Calculated properties

We ran HSE06 on Mg-Nb co-doped m-Hf0.5Zr0.5O2 (P21/c), 6.25 cat% Mg and 12.5 cat% Nb (stress-free, one quasi-random Hf13Zr13Nb4Mg2O64 cell) (remark: not checked against measurements) and found that its short lattice constant of the pseudocubic cell is 5.105 Å, its length of the middle pseudocubic axis is 5.160 Å and its longest pseudocubic axis is 5.290 Å.

We ran r2SCAN on t-Hf0.5Zr0.5O2:Tm (P42/nmc) with 6.25% Tm on the cation sublattice and 1.56% charge-compensating V_O on the O sublattice (stress-free, one quasi-random Hf15Zr15Tm2O63 cell) (remark: not checked against measurements) and found that its short lattice constant of the pseudocubic cell is 5.089 Å, its length of the middle pseudocubic axis is 5.096 Å and its longest pseudocubic axis is 5.190 Å.

We ran r2SCAN on HfO2 (polar orthorhombic Pca2₁) doped with Mg on 6.25% of the cation sublattice and charge-balanced by vacancies on 3.12% of O sites (clamped to the polar phase's (111) plane at 0% biaxial strain, in its own lowest orientation, one quasi-random Hf30Mg2O62 cell) (remark: not checked against measurements) and found that its short lattice constant of the pseudocubic cell is 5.040 Å, its length of the middle pseudocubic axis is 5.061 Å and its longest pseudocubic axis is 5.231 Å.

We ran r²SCAN+rVV10 on tin-doped tetragonal-phase Hf0.5Zr0.5O2 (P42/nmc), doping level 6.25% of cation sites (clamped to the polar phase's (111) plane at -2% biaxial strain, in its own lowest orientation, one quasi-random Hf15Zr15Sn2O64 cell) (remark: not checked against measurements; the tetragonal cell is distorted, and is tetragonal only on average) and found that its short lattice constant of the pseudocubic cell is 5.102 Å, its length of the middle pseudocubic axis is 5.105 Å and its longest pseudocubic axis is 5.272 Å.

We ran r2SCAN on non-polar orthorhombic (Pbcn) Hf0.5Zr0.5O2 with Y on 3.12% of the cation sites and H on 1.56% of the anion sites (stress-free, one quasi-random Zr16Hf15YO63H cell) (remark: not checked against measurements) and found that its short lattice constant of the pseudocubic cell is 4.967 Å, its length of the middle pseudocubic axis is 5.227 Å and its longest pseudocubic axis is 5.717 Å.

We ran r2SCAN on non-polar orthorhombic (Pbcn) HfO2 with Al on 6.25% of the cation sites and Ta on 6.25% of the cation sites (clamped to the polar phase's (001) plane at 0% biaxial strain, in its own lowest orientation, one quasi-random Hf28Al2Ta2O64 cell) (remark: not checked against measurements) and found that its short lattice constant of the pseudocubic cell is 4.991 Å, its length of the middle pseudocubic axis is 5.256 Å and its longest pseudocubic axis is 5.589 Å.

We ran r²SCAN+rVV10 on charge-compensated Ga-doped Hf0.75Zr0.25O2, space group Pbcn (No. 60), 6.25% cation-site doping, 1.56% of O sites vacant (stress-free, one quasi-random Hf23Zr7Ga2O63 cell) (remark: not checked against measurements) and found that its short lattice constant of the pseudocubic cell is 4.927 Å, its length of the middle pseudocubic axis is 5.176 Å and its longest pseudocubic axis is 5.649 Å.

When Y-P co-doped m-Hf0.5Zr0.5O2 (P21/c), 6.25 cat% Y and 6.25 cat% P (stress-free, one quasi-random Hf14Zr14Y2P2O64 cell) is calculated with r2SCAN (remark: not checked against measurements), the short lattice constant of the pseudocubic cell is 5.177 Å, the length of the middle pseudocubic axis is 5.187 Å and the longest pseudocubic axis is 5.386 Å.

When orthorhombic antipolar ZrO2 (space group No. 61, Pbca) containing lanthanum on 6.25% and niobium on 6.25% of its cation sites (clamped to the polar phase's (001) plane at +2% biaxial strain, in its own lowest orientation, one quasi-random Zr28La2Nb2O64 cell) is calculated with r²SCAN+rVV10 (remark: not checked against measurements), the short lattice constant of the pseudocubic cell is 4.981 Å, the length of the middle pseudocubic axis is 5.199 Å and the longest pseudocubic axis is 5.399 Å.

We ran PBEsol on t-Hf0.25Zr0.75O2:Ga (P42/nmc) with 6.25% Ga on the cation sublattice and 1.56% charge-compensating V_O on the O sublattice (stress-free, one quasi-random Zr23Hf7Ga2O63 cell) (remark: not checked against measurements) and found that its short lattice constant of the pseudocubic cell is 5.053 Å, its length of the middle pseudocubic axis is 5.055 Å and its longest pseudocubic axis is 5.167 Å.

We ran r2SCAN on centrosymmetric orthorhombic (Pbcn) Hf0.75Zr0.25O2 with Ge dopants on 3.12% of the metal sites (stress-free, one quasi-random Hf23Zr8GeO64 cell) (remark: not checked against measurements) and found that its short lattice constant of the pseudocubic cell is 4.913 Å, its length of the middle pseudocubic axis is 5.208 Å and its longest pseudocubic axis is 5.716 Å.

When C-doped monoclinic Hf0.5Zr0.5O2 (P21/c) with C on 1.56% of anion sites and charge-compensating vacancies on 1.56% of O sites (stress-free, one quasi-random Hf16Zr16CO62 cell) is calculated with r²SCAN+rVV10 (remark: not checked against measurements), the short lattice constant of the pseudocubic cell is 5.124 Å, the length of the middle pseudocubic axis is 5.201 Å and the longest pseudocubic axis is 5.300 Å.